Computed values

A (110) slab of TaIrSi (Pnma) (6.5 Å thick layer) was studied in LDA, where its density of states N(E) averaged over approximately E_F ± 0.2 eV equals 0.648 states/eV per atom.